CoNiZnSn [F-43m] by HSE12s -> net spin moment 0.46 μ_B/atom
ordered Ba0.5Sr0.5FeO3 [Fm-3m] by PBEsol+SOC -> net spin moment 0.69 μ_B/atom
Ni3AgN [Pm-3m], biaxially strained by +3% in the (001) plane by GGA-PBEsol -> net spin moment 0.07 μ_B/atom
V6ZnAu [Pm-3] by HSE -> net spin moment 0.65 μ_B/atom
CrF4 [P21/c] by vdW-DF2 -> net spin moment 0.40 μ_B/atom
CoNiCu2 [I-4m2] by WC -> net spin moment 0.53 μ_B/atom
Hf2CrN3 [Immm], +1.5% biaxial strain in the (001) plane, other dimensions held by GGA-PBEsol -> net spin moment 0.38 μ_B/atom
Hf3Ru2Fe [P4/mmm] by WC -> net spin moment 0.03 μ_B/atom